Calculated properties

PdIrFe4Si2 (P-4m2, tetragonal)
functional: DFT-LDA
remark: doubtful: it relaxed to a cell whose proportions differ from the given one's by over 8%
net spin moment: 1.06 μ_B/atom

layered lithium chromium oxide (R-3m, rhombohedral), -1.6% uniaxial strain along [0001]
functional: HSE03
remark: not the ground state
net spin moment: 0.75 μ_B/atom